Calculated properties

| Formula | Symmetry | System | Functional | Remark | Result |
|---|---|---|---|---|---|
| AlSe | C2/m | - | r2SCAN+D3(BJ) | - | density 3.358 g/cm³; mean distance to the nearest neighbour 2.449 Å; lattice constant a 10.13 Å; lattice constant b 3.752 Å; lattice constant c 5.731 Å; β of the conventional cell 105.8 ° |
| GeBi4Te7 | P-3m1 | +4.5% shear strain between [11-20] and [1-100] | rev-vdW-DF2 | doubtful: the gap is so narrow that the bands may be inverted | hole mass (harmonic mean over directions) 0.084 m_e |
| orthorhombic VNb2Ta2N5 | Imm2 | under 4 GPa | PBEsol | - | density of states within about 0.2 eV of the Fermi level 0.429 states/eV per atom |
| cubic BiTaCs2S6 | Fm-3m | - | PET-OMAD-S (machine-learned potential) | - | energy of formation -0.67 eV/atom |
| tetragonal Ag3Cl2Br | I4/mmm | - | PET-OMAD-S (machine-learned potential) | - | elastic constant C44 4.76 GPa; Poisson's ratio (Hill average) 0.425; longitudinal speed of sound in a polycrystal 3.240 km/s; transverse speed of sound in a polycrystal 1.168 km/s; elastic Debye temperature 142.9 K |
| tetragonal AlGaCu2Se4 | I-4 | - | PET-OMat-S (machine-learned potential) | - | energy of formation -0.55 eV/atom |
| trigonal CrWN2 | P3m1 | - | PBEsol | doubtful | largest spin moment on one atom 1.331 μB |
| LuEuAu2In | P42/mnm | - | PBE+U | - | lattice constant a 8.051 Å; lattice constant c 7.604 Å |
| Ca2Ge | Fm-3m | - | r2SCAN | - | computed smallest direct gap 0.831 eV |
| hexagonal Pt8SiGe3 | P-6m2 | - | PBE | - | energy of formation -0.28 eV/atom |
| orthorhombic Ga2Tl2P2SbAs | Pmm2 | - | PBE | - | energy of formation -0.02 eV/atom |
| tetragonal Al2IrNb | I-4m2 | - | PBE | - | density of states within about 0.2 eV of the Fermi level 0.640 states/eV per atom; mean Fermi velocity 3.277 10⁵ m/s |